Simulation summary

| Formula | Symmetry | Theory | Remark | Structural energy difference relative to the P-3m1 form [meV atom⁻¹] |
|---|---|---|---|---|
| ReRu | #166 | LAK | doubtful: it includes the strain energy of another functional's geometry | 96.19 |
| SiSn | #194 | revTPSS | doubtful: it includes the strain energy of another functional's geometry | 56.51 |